Calculated properties

gaseous B(OH), name: hydroxoboron | ωB97X-D3(BJ) | r(B-O): 1.301 Å
amorphous InGaZnO4 of low density (5.24 g/cm³), O atom (bonded to 1 In, 1 Ga and 1 Zn; 3.10 Å from the defect) at an O vacancy (charge 0; the missing O was bonded to 2 In and 1 Ga; nearest metals In at 2.4 Å, In at 2.5 Å, Ga at 3.1 Å, Ga at 3.4 Å and In at 3.5 Å) | r²SCAN (remark: such values missed their lab check; a learned potential made the glass) | nuclear quadrupole coupling constant C_Q of ¹⁷O: 5.35 MHz | electric-field-gradient (EFG) asymmetry η: 0.25